Task: estimate the a learned potential, Reuss's bound at 300 K, on a structure that the potential relaxed and DFT didn't result for cubic Ga3GeMg3Ni8Zr (space group Pm-3m).
Answer: bulk modulus in the Reuss approximation at room temperature computed with a machine-learned force field 129.0 GPa

Task: estimate the a learned potential, Reuss's bound at 300 K, on a structure that the potential relaxed and DFT didn't result for SrCu4Zn2 (space group Pnma).
Answer: bulk modulus in the Reuss approximation at room temperature computed with a machine-learned force field 69.6 GPa

Q: What does a learned potential, Reuss's bound at 300 K, on a structure that the potential relaxed and DFT didn't give for MgAs4 (space group P21/c)?
A: The bulk modulus in the Reuss approximation at room temperature computed with a machine-learned force field is 51.4 GPa.

Task: estimate the a learned potential, Reuss's bound at 300 K, on a structure that the potential relaxed and DFT didn't result for trigonal In3S6Sc (space group P-31c).
Answer: bulk modulus in the Reuss approximation at room temperature computed with a machine-learned force field 12.1 GPa

Task: estimate the a learned potential, Reuss's bound at 300 K, on a structure that the potential relaxed and DFT didn't result for LiErPdSn (space group F-43m).
Answer: bulk modulus in the Reuss approximation at room temperature computed with a machine-learned force field 90.7 GPa

Q: What does a learned potential, Reuss's bound at 300 K, on a structure that the potential relaxed and DFT didn't give for tetragonal hafnium germanate (HfGeO4) (space group I41/a)?
A: The bulk modulus in the Reuss approximation at room temperature computed with a machine-learned force field is 240.0 GPa.
Measurements on HfGeO4 (I41/a) find a bulk modulus of 242 GPa.

Task: estimate the a learned potential, Reuss's bound at 300 K, on a structure that the potential relaxed and DFT didn't result for hexagonal GaO3Y (space group P63cm).
Answer: bulk modulus in the Reuss approximation at room temperature computed with a machine-learned force field 169.4 GPa

Q: What does a learned potential, Reuss's bound at 300 K, on a structure that the potential relaxed and DFT didn't give for cubic InMgNi2 (space group Fm-3m)?
A: The bulk modulus in the Reuss approximation at room temperature computed with a machine-learned force field is 108.0 GPa.

Task: estimate the a learned potential, Reuss's bound at 300 K, on a structure that the potential relaxed and DFT didn't result for CuMn2AlTe4 (space group I-42m).
Answer: bulk modulus in the Reuss approximation at room temperature computed with a machine-learned force field 47.4 GPa

Q: What does a learned potential, Reuss's bound at 300 K, on a structure that the potential relaxed and DFT didn't give for hexagonal Al3Hf4 (space group P6/mmm)?
A: The bulk modulus in the Reuss approximation at room temperature computed with a machine-learned force field is 119.4 GPa.

Q: What does a learned potential, Reuss's bound at 300 K, on a structure that the potential relaxed and DFT didn't give for cubic AlOs (space group Pm-3m)?
A: The bulk modulus in the Reuss approximation at room temperature computed with a machine-learned force field is 238.6 GPa.